First-principles data

formula  symmetry  method  bulk modulus B [GPa]
La4O8Pt  C2/m  r2SCAN+U+rVV10  100